formula & space group & case & theory & density of states within about 0.4 eV of the Fermi level [states/eV per atom] \\
\hline
orthorhombic ScMo$_{2}$AlIn$_{3}$ & Cmmm, No. 65 & Cmmm atomic arrangement with 25% mixed pairs & r²SCAN+D3(BJ) & 0.531 \\